Calculated properties

hybrid DFT (HSE06) predicts that Rb₄Se₄Th (No. 2) has an a of 4.580 Å, a cell parameter along the b axis of 8.442 Å, a c of 10.33 Å, a ρ of 4.028 g/cm³, an average nearest-neighbor distance of 3.108 Å and a mean Rb–neighbor distance (4 nearest neighbors) of 3.377 Å. vdW-DF2 predicts that Br₂Cl₄K₂Mn (No. 139) (remark: doubtful) has a direction-averaged hole mass m_h (harmonic mean) of 1.388 m_0. BEEF-vdW predicts that neutral interstitial barium in Ba₂IrO₆Sc (No. 225) (supercell of 30 atoms) has an electronic density of states near the Fermi level (within about 0.4 eV) of 0.324 states/eV per atom, an electron spin polarization in an energy window around E_F of -43.41 %, a net μ_spin per cell of 3.965 μB and a largest local spin magnetic moment μ_spin of 1.012 μB. N12 predicts that a (101̄0)-oriented surface of CuIn₂Ni₂ (No. 164) (7.1-Å-thick slab) (remark: doubtful) has an electronic density of states near the Fermi level (within about 0.2 eV) of 0.529 states/eV per atom. evGW0@PBEsol gives Al₂BInP₄ (No. 6) a calculated largest energy gap near the Fermi level of 1.215 eV and a calculated gap between the highest occupied and lowest unoccupied levels of 1.215 eV. SevenNet-l3i5 (machine-learned potential) gives a (100)-oriented surface of In₅Ni₂Zr (No. 139) (10.8-Å-thick slab) a surface energy σ of 0.7 J/m^2. AM05 gives NbSnTa (No. 107) an electronic density of states near the Fermi level (within about 0.4 eV) of 0.539 states/eV per atom. PET-OMat-S (machine-learned potential) gives the (10-10) surface of Sc2S (P63/mmc) (14.8 Å film) a surface energy σ of 1.1 J/m^2. SOGGA predicts that a (100)-oriented surface of Al₄Np (No. 74) (6.6-Å-thick slab) (remark: not the ground state; doubtful) has an electron work function of 3.7 eV. r2SCAN+rVV10+SOC gives palladium at the platinum position in Ca₃In₃Pt₂ (No. 157) (1 of 6 replaced) an electronic density of states near the Fermi level (within about 0.4 eV) of 0.515 states/eV per atom. DFT (r2SCAN) gives Cr₃Hf₂N₇Ti₂ (No. 160) (remark: doubtful) an electronic density of states near the Fermi level (within about 0.4 eV) of 0.273 states/eV per atom, an electron spin polarization in an energy window around E_F of -27.56 % and a largest local spin magnetic moment μ_spin of 2.368 μB. hybrid DFT (HSE06) predicts that CdO₆Sr₂Te (No. 12) has a cell volume per atom of 14 A^3/atom.